{"compound": "K2SnSeTe", "space_group": "P21/m, #11", "method": "HSE06 hybrid DFT", "shortest Se–neighbor distance in the first coordination shell [Å]": 2.581, "distance from selenium to the furthest atom in its first coordination sphere [Å]": 2.581}
{"compound": "TiCoIrCu", "space_group": "P4222", "method": "GGA-PBEsol", "V/N [Å^3/atom]": 12.7}